{"formula": "zirconium titanium iodide ZrTiI₄", "case": "vanadium substitutional on Zr in a sheet, 1 out of 6", "xc": "HISS", "valence band maximum below the vacuum level [eV]": 4.7}
{"formula": "1T-hafnium(IV) selenide", "sg": "No. 164", "case": "point defect Mo_Hf, 1 out of 9", "xc": "PBEsol", "remark": "doubtful: it includes the strain energy of another functional's geometry", "substitution energy E_sub [eV]": 3.7}
{"formula": "rhombohedral W-Ni compound W₆Ni₇(10-11) surface", "sg": "No. 166", "case": "thickness t = 12.1 Å", "xc": "HSE06", "density of electronic states g(E) within roughly 0.2 eV on either side of the Fermi level [states/eV per atom]": 0.690}
{"formula": "monoclinic hafnium tungsten sulfide HfWS₄", "sg": "No. 4", "xc": "PET-MAD-S 1.6 (machine-learned potential)", "volume per atom [Å3/atom]": 18}
{"formula": "Sc4Pb3Ge5", "sg": "Cm", "xc": "r²SCAN", "speed of sound (longitudinal, polycrystalline) [km/s]": 3.987, "shear sound speed (polycrystalline) [km/s]": 2.209, "θD from the mean sound velocity [K]": 264.2}
{"formula": "V5Cr4Ni", "sg": "P4/mmm", "xc": "BLYP", "density of electronic states g(E) within roughly 0.2 eV on either side of the Fermi level [states/eV per atom]": 1.038}
{"formula": "monoclinic Pb₄CdTeSSe₃", "sg": "No. 6", "xc": "r²SCAN", "remark": "doubtful: it includes the strain energy of another functional's geometry", "ΔEf [eV per atom]": -0.6}
{"formula": "Lu2Pt", "sg": "Pnma", "case": "(010) surface, 9.2 Å film", "xc": "r²SCAN", "E_vac − EF [eV]": 3.3}
{"formula": "rhombohedral magnesium iridium indium oxide Mg₂IrInO₆", "sg": "No. 146", "case": "point defect Ni_Ir, 1 out of 4", "xc": "HSE06", "remark": "not the ground state; doubtful", "calculated max. energy gap near EF [eV]": 0.474}
{"formula": "trigonal CsK₂ScP₂O₈", "sg": "No. 164", "case": "neutral point defect Hᵢ, 28-site supercell", "xc": "r²SCAN+rVV10", "max. atomic spin moment ms [μ_B]": 0.384}
{"formula": "trigonal Ni-Au-Ag-In compound Ni₆AuAg₃In₂", "sg": "No. 156", "case": "neutral point defect V_Ni (next to 2 Ag, 1 Au, 3 In and 4 Ni), 36-site supercell", "xc": "r²SCAN", "average displacement of first-nearest-neighbor atoms away from the defect site [angstrom]": -0.037, "maximum host-atom displacement [angstrom]": 0.169}
{"formula": "orthorhombic silver(I) selenide(001) surface", "sg": "No. 62", "case": "thickness t = 13.8 Å", "xc": "LDA", "valence band maximum below the vacuum level [eV]": 5.5}
{"formula": "rhombohedral Hg₂NiTeO₆", "sg": "No. 148", "xc": "r²SCAN", "remark": "not the ground state", "a [angstrom]": 5.490, "lattice parameter c [angstrom]": 13.61}
{"formula": "rhombohedral triiron tetraselenide", "sg": "No. 148", "case": "point defect S_Se (4-fold site), 1 out of 16", "xc": "r²SCAN", "density of electronic states g(E) within roughly 0.4 eV on either side of the Fermi level [states/eV per atom]": 0.579, "spin polarization ratio near the Fermi energy [%]": -13.67, "net spin magnetic moment per cell [μ_B]": 21.85, "max. atomic spin moment ms [μ_B]": 2.016}
{"formula": "tetragonal Ni-Cu-Al compound NiCu₂Al", "sg": "No. 123", "xc": "SevenNet-l3i5 (machine-learned potential)", "K0 [GPa]": 152}
{"formula": "monoclinic silver manganese chromium sulfide Ag₂MnCr₂S₆(010) surface", "sg": "No. 12", "case": "thickness t = 15.4 Å", "xc": "PBEsol", "surface formation energy [J m-2]": 0.7}
{"formula": "tetragonal Ti-Ta-Nb-Co compound TiTaNb₂Co₈", "sg": "No. 115", "xc": "r²SCAN", "remark": "doubtful", "max. atomic spin moment ms [μ_B]": 1.434}
{"formula": "Mg3RhPd2Ga3", "sg": "P-62m", "case": "Cd substituting for Mg, 1 in 9", "xc": "PET-MAD-S 1.6 (machine-learned potential)", "substitution energy E_sub [eV]": 0.7}
{"formula": "WMo2VS8", "sg": "P3m1", "case": "As substituting for S (site 4 of 8), 1 in 24", "xc": "r²SCAN+D3(BJ)", "a [angstrom]": 3.177, "lattice parameter c [angstrom]": 24.35, "average of the 3 shortest interatomic distances from the doping site [angstrom]": 2.485, "relative change in volume per atom [%]": -0.261}
{"formula": "rock-salt indium(III) phosphide", "case": "point defect Te_In, 1 out of 27", "xc": "HSE06", "remark": "doubtful", "density of electronic states g(E) within roughly 0.4 eV on either side of the Fermi level [states/eV per atom]": 0.316}
{"formula": "monoclinic calcium titanium tungsten oxide CaTi₂WO₈(110) surface", "sg": "No. 12", "case": "thickness t = 14.1 Å", "xc": "PBEsol", "surface formation energy [J m-2]": 0.9}
{"formula": "orthorhombic vanadium(IV) oxide", "sg": "No. 61", "xc": "r²SCAN", "remark": "doubtful", "max. atomic spin moment ms [μ_B]": 0.888}
{"formula": "monoclinic PdCoNiAuIn₆", "sg": "No. 6", "xc": "r²SCAN", "volume per atom [Å3/atom]": 19}
{"formula": "Ga6Se5S", "case": "neutral Se vacancy (site 4 of 5) in a sheet, 36-atom cell, from the pure elements", "xc": "r²SCAN", "formation enthalpy [eV]": 3.0}
{"formula": "monoclinic Cd₈Se₃Te₅", "sg": "No. 8", "case": "point defect Mn_Cd (site 5 of 5), 1 out of 16", "xc": "r²SCAN", "net spin magnetic moment per cell [μ_B]": 5, "max. atomic spin moment ms [μ_B]": 4.438}
{"formula": "TiSnS2Se2", "sg": "Imm2", "case": "In substituting for Ti, 1 in 6", "xc": "optB88-vdW", "remark": "doubtful: it includes the strain energy of another functional's geometry", "substitution energy E_sub [eV]": 2.8}
{"formula": "tetragonal Cs₂SnCl₃Br(100) surface", "sg": "No. 107", "case": "thickness t = 13.7 Å", "xc": "PBEsol", "surface formation energy [J m-2]": 0.1}
{"formula": "cubic Zr-Nb-V compound ZrNbV₄", "sg": "No. 216", "case": "point defect Hf_Zr, 1 out of 4", "xc": "PBEsol", "substitution energy E_sub [eV]": -0.2}
{"formula": "tetragonal Rh-Cu compound RhCu", "sg": "No. 129", "xc": "mBEEF", "density of electronic states g(E) within roughly 0.4 eV on either side of the Fermi level [states/eV per atom]": 0.896}
{"formula": "cubic Sc-Pd-Ga compound ScPd₂Ga(110) surface", "sg": "No. 225", "case": "thickness t = 11.1 Å", "xc": "SevenNet-l3i5 (machine-learned potential)", "surface formation energy [J m-2]": 0.9}
{"formula": "SrCaAuSi3", "sg": "Fmmm", "xc": "MS-B86bl", "density of electronic states g(E) within roughly 0.4 eV on either side of the Fermi level [states/eV per atom]": 0.199}
{"formula": "rhombohedral yttrium gallium selenide YGaSe₂", "sg": "No. 166", "case": "neutral point defect V_Y, vs. pure elements, 28 atoms/cell", "xc": "vdW-DF-cx", "remark": "doubtful: it includes the strain energy of another functional's geometry", "formation enthalpy [eV]": 6.6}